Computed values

## diamond cubic Si (Fd-3m), vacancy of Si next to interstitial H, charge -1, spin 1, about C3v symmetry, nucleus: Si with 4 Si at 2.36 Å, 3.95 Å from the atom with the most spin, mean of 3 alike
DFT-HSE06 results
remark: the ground state is unsure
net spin on the atom (in its Voronoi cell): 0.023 electrons
net s spin on the atom (in its PAW sphere): 0.002 electrons
net p spin on the atom (in its PAW sphere): 0.009 electrons
net d spin on the atom (in its PAW sphere): 0.001 electrons